Computed values

| compound | space group | functional | density [g/cm3] | energy relative to competing phases [meV atom⁻¹] | cohesive energy Ec [eV per atom] | D(EF) [per eV per atom] |
|---|---|---|---|---|---|---|
| Li8Pb5 | I4/mmm | DFT-PBE | 6.61 | 9 | 2.42 | 0.30 |